First-principles data

| compound | space group | functional | largest atomic spin magnetic moment [μB] |
|---|---|---|---|
| K₆NaCrAs₄ | No. 31 | PBE | 1.470 |